Computed values

At the BEEF-vdW on rescaled rev-vdW-DF2 geometries level, atomic F adsorbed as a layer on the Al- and Ni-terminated (110) face of NiAl (F at a coverage of 5.7 × 10¹⁸ atoms m⁻²) (remark: the same calculation in rev-vdW-DF2 missed its lab check on pure metals) shows a ⟨E_ads⟩ per F, reference HF(g) − ½ H2(g), negative if exothermic of -1.10 eV.

According to BEEF-vdW on rescaled rev-vdW-DF2 geometries, an adsorbed atomic F layer on the Rh(111) face (F at a coverage of 5.3 × 10¹⁸ atoms m⁻²) (remark: the same calculation in rev-vdW-DF2 missed its lab check on pure metals) has a ⟨E_ads⟩ per F, reference HF(g) − ½ H2(g), negative if exothermic of 0.13 eV.